DFT results

- Ge2Ti2Te5 (space group P-3m1), +1% [11-20] uniaxial strain: rev-vdW-DF2 a-axis lattice constant 3.810 Å, cell parameter along the c axis 18.47 Å, density 6.253 g cm⁻³, ⟨dNN⟩ 2.821 Å, shortest Ge–X distance (X in the first shell) 2.917 Å, longest Ge–neighbour distance in the first coordination sphere 3.259 Å